Calculated properties

a-Sr$_{2}$Ta$_{2}$O$_{7}$/GaN; r²SCAN with hybrid band edges (remark: a learned potential made the glass; this method failed a lab check: barrier for electrons); band offset CBM(insulator) − CBM(semiconductor): 1.82 eV
ZrS$_{2}$/MgAl$_{2}$S$_{4}$ vdW heterojunction; r²SCAN+rVV10 with HSE06 band edges (remark: this method failed a lab check: barrier for holes); band offset VBM(bottom layer) − VBM(top layer): 1.05 eV
CaIr$_{2}$Be$_{3}$ (P6/mmm, no. 191); PBEsol; incompressibility: 144 GPa
Co$_{2}$FeSi(100) on top of monoclinic Al$_{2}$O$_{3}$(100); r²SCAN+rVV10; minimum distance across the interface d$_{min}$: 2.05 Å; interfacial dipole shift: 1.05 eV
AgCl(110) on top of orthorhombic CaSnO$_{3}$(100), coincidence cell 2; r²SCAN+rVV10; ideal work of separation (W$_{sep}$): 1.27 J m-2; minimum distance across the interface d$_{min}$: 2.10 Å; interfacial dipole shift: -0.323 eV
WO$_{3}$ (Pnma, no. 62); r²SCAN; incompressibility: 57 GPa [experiment: WO3 (P21/c): bulk modulus 27 GPa]
HfC(100) on top of HfB$_{2}$(10-11); r²SCAN+rVV10; ideal work of separation (W$_{sep}$): 2.48 J m-2; minimum distance across the interface d$_{min}$: 1.67 Å; work function difference (film minus the substrate): -0.235 eV
TiAl(001)/SrO$_{2}$(001); r²SCAN+rVV10 with HSE06 band edges (remark: this method failed a lab check: a barrier's change between two metals on one substrate); electron injection barrier: 1.38 eV; hole injection barrier: 3.33 eV
Cmcm Nb2B3(010) on P42/mnm ZnF2(110); r²SCAN+rVV10 with HSE06 band edges (remark: this method failed a lab check: a barrier's change between two metals on one substrate); electron injection barrier: 0.885 eV; hole injection barrier: 5.27 eV
Cr(110) on Ta2O5(100) (B-type pentoxide structure); r²SCAN+rVV10; film–substrate separation: 1.66 Å
PbHg3CdZn4Sn3O16 (P1); HSE06; theoretical smallest direct gap: 1.65 eV; bandgap calculated with spin–orbit coupling (SOC): 1.64 eV
HfNF (I4$_{1}$md, no. 109); r²SCAN; mass per unit volume: 7.82 g/cm3; cohesive energy E$_{c}$: 6.61 eV per atom
In$_{4}$GaN$_{5}$ (P2$_{1}$, no. 4); r²SCAN; average volume per atom: 14.7 Å^3/atom
Hf$_{2}$Si(101)/cubic ZnS(110); r²SCAN+rVV10 with HSE06 band edges (remark: this method failed a lab check: a barrier's change between two metals on one substrate); electron injection barrier: 1.25 eV; hole injection barrier: 2.15 eV
junction between GaAs$_{0.3125}$Sb$_{0.6875}$ and Al$_{0.875}$Ga$_{0.125}$As$_{0.75}$Sb$_{0.25}$, strained to InP (001); HSE06 with spin–orbit coupling; band offset CBM(second layer) − CBM(first layer): 0.130 eV; band offset VBM(first layer) − VBM(second layer): 0.724 eV; theoretical bandgap of the first layer: 0.652 eV; theoretical bandgap of the second layer: 1.51 eV
La(111) on a CaF$_{2}$(110) substrate; r²SCAN+rVV10 with HSE06 band edges; electron injection barrier: 2.23 eV
Ti$_{3}$VC$_{4}$ (R-3m, no. 166); r²SCAN; shear modulus G: 208 GPa; E-modulus: 499 GPa
LaOCl(001)/ZnAl$_{2}$O$_{4}$(100) stack; r²SCAN+rVV10 with HSE06 band edges; band offset VBM(film) − VBM(substrate): 0.637 eV; band offset CBM(film) − CBM(substrate): 0.200 eV
P63/mmc MnAs(10-10) on F-43m GaP(110); r²SCAN+rVV10 with HSE06 band edges (remark: this method failed a lab check: a barrier's change between two metals on one substrate); electron injection barrier: 1.32 eV; hole injection barrier: 0.894 eV
LaRuSi (P4/nmm); r²SCAN; mass per unit volume: 6.86 g/cm3; formation energy ΔE$_{cp}$ relative to the most competing phases: -32 meV per atom; cohesive energy E$_{c}$: 5.81 eV per atom; electronic DOS g(E$_{F}$): 0.73 per eV per atom
Hf$_{5}$Ge$_{3}$(10-10) on top of cubic ZnS(110); r²SCAN+rVV10; minimum distance across the interface d$_{min}$: 2.51 Å; interfacial dipole shift: -0.164 eV
PdS$_{2}$/HfS$_{2}$ vdW heterojunction; HSE06 with r²SCAN's spin-orbit shift; theoretical bandgap of the bottom layer: 2.01 eV; theoretical bandgap of the top layer: 2.21 eV
Ba2BN2F (Pnma); HSE06; theoretical smallest direct gap: 3.69 eV; bandgap calculated with spin–orbit coupling (SOC): 3.69 eV
c-BN; r²SCAN; incompressibility: 392 GPa [experiment: bulk modulus 401 GPa (cubic, polycrystal, 298 K)]
YSi(010) on top of NaCl(110), coincidence cell 3; r²SCAN+rVV10; minimum distance across the interface d$_{min}$: 2.77 Å; interfacial dipole shift: 0.219 eV
Ru on InP(001); r²SCAN with HSE06 band edges (remark: this method failed a lab check: a barrier's change between two contacts on one III–V crystal; this method failed a lab check: a barrier's change between two nitrides or other such compounds on Si or Ge); electron injection barrier: 0.310 eV; hole injection barrier: 1.03 eV [experiment: Ru on InP: Schottky barrier for holes 0.85 eV ((100) face, p-type, in hydrogen atmosphere)]
YCoSi (Pnma, no. 62); r²SCAN; largest atomic magnetic moment: 1.09 μ_B; magnetisation μ$_{0M}$: 0.00 T; modulus of the electron spin polarization P(E$_{F}$): 0.00 %; magnetic energy difference ΔE = E$_{other}$ − E$_{FM}$ (lowest-energy other order): -40 meV per magnetic atom
α-W(110)/cubic CuI(100); r²SCAN+rVV10 with HSE06 band edges (remark: this method failed a lab check: a barrier's change between two metals on one substrate); electron injection barrier: 1.98 eV; hole injection barrier: 0.573 eV
CdBr$_{2}$(0001) [4H polytype] on top of hexagonal BN(0001); r²SCAN+rVV10; ideal work of separation (W$_{sep}$): 0.273 J m-2; minimum distance across the interface d$_{min}$: 3.46 Å; interfacial dipole shift: 0.164 eV
Sc$_{4}$CuBi$_{2}$ (P-4m2, no. 115); r²SCAN+rVV10; shear modulus G: 31 GPa; E-modulus: 81 GPa
Na4AlSi7ON11 (P1); r²SCAN; net magnetization: 0.00 μ_B/atom
hexagonal GaN(11-20)/BiOF(001) stack; r²SCAN+rVV10 with HSE06 band edges; band offset VBM(film) − VBM(substrate): 1.70 eV; band offset CBM(film) − CBM(substrate): 0.698 eV